Crystal; Symmetry; Case; Method; Result
Al4PAs3; Pmm2, No. 25; -; PET-MAD-S 1.6 (machine-learned potential); Debye temperature derived from elastic moduli 412.5 K
MgCd2SnO4; Amm2; -; MACE-MPA-0 (machine-learned potential); formation enthalpy -1.48 eV atom⁻¹
Ga3AlP3As; Amm2; +2.4% uniaxial strain along [100]; PET-OMAD-S+D3(BJ) (machine-learned potential); V/N 20.4 A^3/atom
SiSe2; Pa-3; on the lattice of SiS2; DFT-PBEsol; "mean nearest-neighbour (NN) spacing 2.330 angstrom; average nearest-neighbor distance at the 3-coordinate Se site 2.330 angstrom"
In6GaAlN8; P3m1, No. 156; -; DFT-PBE; calculated bandgap energy 0.38 eV
In2CuSn3; P63/mmc; -; MACE-MPA-0 (machine-learned potential); incompressibility 43 GPa
Ga2PSb; P3m1, No. 156; on the lattice of In2PSb; DFT-HSE06; calculated bandgap energy 0.00 eV
In4P3As; R3m; +1.12% shear strain between [1-100] and [0001]; DFT-PBEsol; "mean nearest-neighbour (NN) spacing 2.555 angstrom; shortest In–neighbor distance in the first coordination shell 2.544 angstrom; first-shell In bond distance (max.) 2.630 angstrom"
MnPdCo2Ni4; Pmm2; -; DFT-PBEsol; "electronic density of states near the Fermi level (within about 0.2 eV) 1.517 states/eV per atom; spin polarisation in the vicinity of the Fermi level -22.93 %; largest atomic spin magnetic moment 2.627 Bohr magnetons"
LiPtGa2; Fm-3m; -; DFT-PBEsol; "electronic density of states near the Fermi level (within about 0.2 eV) 0.224 states/eV per atom; mean Fermi speed 10.81 10⁵ m/s; Voigt–Reuss–Hill shear modulus 38.04 GPa; modulus of elasticity (Hill average) 103.2 GPa; C11 138.6 GPa; C12 110.0 GPa"
Ag2NiSn; P4/nmm; -; DFT-PBEsol; electronic density of states near the Fermi level (within about 0.2 eV) 0.441 states/eV per atom
Zr2TiPdSi4; Pm, No. 6; -; DFT-PBE; formation enthalpy -0.63 eV atom⁻¹
L12 Fe3Pt; Pm-3m; +1% biaxial strain in the (001) plane; DFT-PBE; "mass density 11.57 g/cc; mean nearest-neighbour (NN) spacing 2.628 angstrom; shortest Pt–neighbor distance in the first coordination shell 2.628 angstrom; first-shell Pt bond distance (max.) 2.665 angstrom; out-of-plane strain normal to (001) -1.872 %"
cubic lanthanum aluminate; Pm-3m, No. 221; +1.5% uniaxial strain along [111]; DFT-PBEsol; lowest ω_opt(Γ) (< 0 if imaginary) 129.9 cm^-1
AuLuSSe; R3m, No. 160; -; SevenNet-l3i5 (machine-learned potential); C44 1.65 GPa
Cu2TeSe; P-6m2, No. 187; -1% biaxial strain in the (0001) plane; revPBE; lowest ω_opt(Γ) (< 0 if imaginary) 87.26 cm^-1
CsCl-type LiAg; -; -; DFT-PBEsol; incompressibility 50 GPa
GeBiSbTe4; -; sheet; DFT (LDA); calculated E_g^dir 0.524 eV
GdCo9Ge2; I41/amd, No. 141; -; PBE+U; formation enthalpy -0.15 eV atom⁻¹
TeMoO6; P4/mmm, No. 123; -; PET-OMat-S (machine-learned potential); V/N 13.9 A^3/atom
lutetium niobate; P-4m2, No. 115; -; DFT-PBE; V/N 11.6 A^3/atom
BaNi2Ge2; I4/mmm, No. 139; -; DFT-PBE; V/N 20.8 A^3/atom
CuPt-ordered Ga2PAs; R3m; -; PBE+D3(BJ); formation enthalpy -0.37 eV atom⁻¹
Pt3Al4; C2/m, No. 12; on the lattice of Ni3Al4; DFT-PBE; electronic density of states near the Fermi level (within about 0.2 eV) 0.314 states/eV per atom